Simulation summary

formula  system  theory  remark  result
all-amorphous HfO2-on-In2O3 stack  O atom (bonded to 1 Hf at 2.09 Å and 3 In at 2.22 to 2.39 Å; 2.3 Å from the defect's centre; 2.1 Å into the amorphous In2O3 from the interface) at an O vacancy (charge +2; 2.6 Å into the amorphous In2O3 from the interface) in a stack  HSE06 ΔSCF  atoms' shifts narrowly missed their lab check; one small model of the interface; includes a wider rearrangement of the stack  defect-induced shift in the O 1s binding energy of the same atom 0.34 eV
amorphous Hf0.5Zr0.5O2 on amorphous SiO2  O atom (bonded to 1 Zr at 1.90 Å and 1 Hf at 1.96 Å with an angle of 155°; 3.6 Å from the defect's centre; 1.3 Å into the amorphous Hf0.5Zr0.5O2 from the interface) at an O vacancy (charge 0; 2.7 Å into the amorphous Hf0.5Zr0.5O2 from the interface) in a stack  HSE06 ΔSCF  atoms' shifts narrowly missed their lab check; one small model of the interface  defect-induced shift in the O 1s binding energy of the same atom 0.22 eV
amorphous In-Ga-Zn oxide (In:Ga:Zn = 10:1:1)  O atom (neighbours In at 2.04 Å (which has 5 O), In at 2.07 Å (5 O), In at 2.15 Å (6 O); 2.74 Å from the defect) at an O vacancy holding one H (charge -1; as H on metal; the missing O was bonded to 3 In and 1 Zn; nearest metals In at 2.1 Å, In at 2.1 Å, Zn at 2.2 Å, In at 2.6 Å and Zn at 3.7 Å)  LAK ΔSCF on r2SCAN geometries  not checked against measurements; a learned potential made the glass; it may ionize in a larger cell; metals trap two of the electrons, and in HSE06 such forms are almost never as stable as charge +1; without the cell's charged background, about 0.2 eV higher per unit of positive charge  O 1s BE shift vs. mean O BE of the defect-free film -0.27 eV
all-amorphous HfO2-on-InGa3Zn2O8 stack  O atom (bonded to 1 O at 1.46 Å and 3 Hf at 2.11 to 2.28 Å; 3.6 Å from the defect's centre; 3.8 Å into the amorphous HfO2 from the interface) at an O vacancy with added 2 F (charge +2; 1.5 Å into the amorphous HfO2 from the interface) in a stack  HSE06 ΔSCF  atoms' shifts narrowly missed their lab check; one small model of the interface; includes a wider rearrangement of the stack  defect-induced shift in the O 1s binding energy of the same atom 3.34 eV
all-amorphous Al2O3-on-SiO2 stack  O atom (bonded to 2 Si at 1.61 to 1.62 Å with an angle of 122°; 3.4 Å from the defect's centre; 1.7 Å into the amorphous SiO2 from the interface) at interstitial H (charge -1; 3.8 Å into the amorphous SiO2 from the interface) in a stack  r2SCAN ΔSCF on HSE06 geometries  atoms' shifts narrowly missed their lab check; one small model of the interface; atoms move off their sites; includes this model's interface dipole; not converged with the cell's size  O 1s binding energy shift relative to the average inside the defect-free amorphous Al2O3 -0.45 eV
amorphous multicomponent oxide with In, Ga and Zn cations in a mole ratio of 1:4:1  O atom (neighbours Zn at 1.92 Å (which has 3 O), In at 1.99 Å (5 O), In at 2.15 Å (6 O); 2.84 Å from the defect) at interstitial H (charge -1; as H on metal; nearest metals Zn at 1.7 Å, Zn at 1.7 Å, Ga at 2.6 Å, Ga at 3.1 Å and In at 3.3 Å)  HSE06 ΔSCF on r2SCAN geometries  not checked against measurements; a learned potential made the glass; usually not the lowest form at this charge; without the cell's charged background, about 0.2 eV higher per unit of positive charge  O 1s BE shift vs. mean O BE of the defect-free film -0.95 eV
a-InGaZnO4 (cooling rate 270 K/ps)  O atom (of a hydroxyl; neighbours Zn at 2.04 Å (which has 4 O), In at 2.15 Å (5 O), In at 2.28 Å (4 O); H at 1.005 Å; 1.01 Å from the defect) at interstitial H (charge -1; as a hydroxyl; nearest metals In at 2.4 Å, In at 2.6 Å, Zn at 2.6 Å, Zn at 2.8 Å and Ga at 2.9 Å)  LAK ΔSCF on r2SCAN geometries  a learned potential made the glass; it may ionize in a larger cell; metals trap two of the electrons, and in HSE06 such forms are almost never as stable as charge +1; includes a lasting rearrangement of the glass; without the cell's charged background, about 0.2 eV higher per unit of positive charge  O 1s BE shift vs. mean O BE of the defect-free film 0.96 eV
HfO2/SiO2 on strained Si0.75Ge0.25(001) with the in-plane lattice constant of Si  O atom (bonded to 2 Si at 1.62 to 1.66 Å with an angle of 137°; 3.0 Å from the defect's centre; 0.8 Å into the amorphous SiO2 from the Si0.75Ge0.25/SiO2 interface at the channel's lower face) at a Si dangling bond (backed by two Ge and one O) with added OH (charge 0; 0.4 Å into the amorphous SiO2 from the Si0.75Ge0.25/SiO2 interface at the channel's lower face) in a stack  HSE06 ΔSCF  atoms' shifts narrowly missed their lab check; one small model of the interface; the alloy is an ordered stand-in  ΔEB(O 1s) relative to the average inside the defect-free amorphous SiO2 on the upper channel surface -0.50 eV
amorphous In-Zn oxide (In:Zn = 5:1)  O atom (of a hydroxyl; neighbours Zn at 1.98 Å (which has 4 O), Zn at 2.12 Å (5 O), In at 2.21 Å (6 O); H at 1.026 Å; 1.03 Å from the defect) at interstitial H (charge +1; as a hydroxyl; nearest metals Zn at 2.5 Å, Zn at 2.5 Å, In at 2.7 Å, In at 2.7 Å and In at 2.8 Å)  HSE06 ΔSCF on r2SCAN geometries  a learned potential made the glass; without the cell's charged background, about 0.2 eV higher per unit of positive charge  O 1s BE shift vs. mean O BE of the defect-free film 1.14 eV
amorphous multicomponent oxide with In, Ga and Zn cations in a mole ratio of 3:2:1  O atom (neighbours Ga at 1.93 Å (which has 4 O), Zn at 1.97 Å (4 O), Ga at 2.00 Å (4 O), In at 2.21 Å (5 O); 2.47 Å from the defect) at an O vacancy (charge +2; the missing O was bonded to 2 In, 1 Ga and 1 Zn; nearest metals Ga at 2.0 Å, In at 2.1 Å, Zn at 2.2 Å, In at 2.2 Å and In at 3.4 Å)  LAK ΔSCF on r2SCAN geometries  not checked against measurements; a learned potential made the glass; without the cell's charged background, about 0.2 eV higher per unit of positive charge  O 1s BE shift vs. mean O BE of the defect-free film 1.29 eV
beta-Ga2O3  defect pair of Ca replacing Ga and In replacing Ga, charge -1, on the Ga site with 6 O at 1.94 to 2.07 Å, atom: O with 2 Ga at 1.83 to 2.00 Å, 1 In at 2.17 Å and 1 Ca at 2.27 Å, 2.2 Å from the defect  r2SCAN ΔSCF  such values missed their lab check  O 1s BE shift referenced to the same crystallographic site in the pristine host -0.81 eV; O 1s core-level binding energy shift relative to the average over O sites in the perfect crystal -0.71 eV; initial-state O 1s binding-energy shift with respect to the corresponding site in the pristine crystal -0.93 eV; final-state contribution to the O 1s core-level shift relative to the same site in the perfect crystal 0.12 eV
amorphous multicomponent oxide with In, Ga and Zn cations in a mole ratio of 2:3:1  O atom (of a hydroxyl; neighbours In at 2.29 Å (which has 6 O), In at 2.38 Å (5 O), In at 2.41 Å (6 O); H at 0.983 Å; 0.98 Å from the defect) at interstitial H (charge -1; as a hydroxyl; nearest metals Ga at 2.3 Å, In at 2.8 Å, In at 2.8 Å, In at 2.9 Å and Ga at 2.9 Å)  HSE06 ΔSCF on r2SCAN geometries  a learned potential made the glass; metals trap two of the electrons, and in HSE06 such forms are almost never as stable as charge +1; includes a lasting rearrangement of the glass; without the cell's charged background, about 0.2 eV higher per unit of positive charge  O 1s BE shift vs. mean O BE of the defect-free film 0.73 eV